First-principles data

Calculations on monoclinic CuTe$_{2}$S (Cm) with r2SCAN+SOC yield a calculated VBM–CBM gap of 0.00 eV.